Simulation summary

Compound & Symmetry & Case & Theory & Remark & Theoretical band gap [eV] & experimental value \\
\hline
GeSbTe & #52 & atomically thin sheet, 2 layers & HSE06+D3(BJ) & - & 1.63 & - \\
CuHgSI & Pna21 & - & SCAN+rVV10 & - & 0.78 & - \\
Cu5Al2Si & I4/mmm & (100) surface, 7.5 Å film & r2SCAN+D4 & - & 0.00 & - \\
Ti2FeIr & Fm-3m & - & r2SCAN+SOC & - & 0.00 & - \\
Hf$_2$Mn$_3$Ga & #194 & - & HSE & - & 0.00 & - \\
(110) ScZr$_2$Fe surface & #62 & 7.7 Å film & HSE & - & 0.00 & - \\
NbRhAs & #62 & - & GGA-PBEsol & - & 0.00 & - \\
InMnF3 & C2/m & (100) surface, 21.6 Å film & HSE & not the ground state; doubtful: two programs disagree under PBEsol & 3.27 & - \\
RbCuTe$_3$ & #15 & - & HSE & - & 0.00 & - \\
SbNbSe$_4$ & #12 & - & r2SCAN+D3(BJ) & - & 0.00 & - \\
RaAg$_2$SiSe$_4$ & #23 & - & GGA-PBEsol & - & 0.36 & - \\
orthorhombic SrSnO3 & Pnma & (001) surface, 11.4 Å film & HSE12s & - & 3.25 & bulk SrSnO3 (perovskite, Pnma): optical gap 4.06 eV \\
(100) Cu$_3$In surface & #139 & 3.8 Å film & HSE & - & 0.00 & - \\
(010) Au$_3$Sb$_2$ surface & #72 & 22.7 Å film & SCAN+rVV10 & - & 0.00 & - \\
TiV2MoSi2 & Pm & - & PBEsol+DMFT & - & 0.00 & - \\
WMoO6 & Pm & - & HSE06@PBE & - & 3.12 & - \\
ZrPo & P63/mmc & - & HSE & - & 0.00 & - \\
(10$\bar{1}$0) TaNiGa surface & #189 & 16.3 Å film & HISS & - & 0.00 & - \\
Ag$_2$HgGeTeS$_3$ & #1 & - & GW (G₀W₀@r2SCAN) & - & 1.26 & - \\
(10$\bar{1}$0) Sc$_6$PtTe$_2$ surface & #189 & 6.7 Å film & HSE & - & 0.00 & - \\
(110) SrLaAgIn surface & #216 & 8.2 Å film & vdW-DF & - & 0.00 & - \\
Pt$_4$SeS$_7$ & #6 & - & r2SCAN+D3(BJ) & - & 0.79 & - \\
(110) CrTaC$_2$ surface & #123 & 4.3 Å film & GGA-PBEsol & - & 0.00 & - \\
Sc3Se & - & (001) film, about 8 Å thick, with In for the outermost Sc & LDA & - & 0.00 & - \\
(010) Zr$_2$Ti$_3$Si$_4$ surface & #14 & 6.8 Å film & HSE & - & 0.00 & - \\
plutonium(III) iodide (PuI$_3$) & #63 & atomically thin sheet, 2 layers & MVS & - & 1.57 & - \\
TiMo2RuN4 & P-3m1 & (11-20) surface, 5.7 Å film & HSE & - & 0.00 & - \\
Zr$_4$NiP & #124 & - & HSE & - & 0.00 & - \\
Zr2Ag3PdSn2 & Pn-3m & - & HSE & - & 0.00 & - \\
CoAl$_3$ & #194 & - & rVV10 & - & 0.00 & - \\
NbZnGa & #129 & - & HSE & - & 0.00 & - \\
(11$\bar{2}$0) SrMgPdAg surface & #160 & 4.6 Å film & HSE & - & 0.00 & - \\